The neutral point defect v_N (site 2 of 3) in As1 Ga4 N3 (#31) (32-atom cell) was studied in LDA, where its electronic DOS in a window of about ±0.4 eV centered on the Fermi energy equals 0.141 states/eV per atom. The point defect Cd_Ag (next to 7 Ag, 2 Au and 2 Ga) in Ag7 Au3 Ga1 (#143) (1 in 21) was studied in r2SCAN, where its electronic DOS in a window of about ±0.4 eV centered on the Fermi energy equals 0.284 states/eV per atom. Within PBEsol, the point defect O_N (site 3 of 4) in Hf7 N8 Zr1 (#2) (1 in 16) is found to have an electronic DOS in a window of about ±0.4 eV centered on the Fermi energy of 0.306 states/eV per atom. Within PBEsol, niobium(II) sulfide (#156) is found to have an electronic DOS in a window of about ±0.4 eV centered on the Fermi energy of 0.573 states/eV per atom.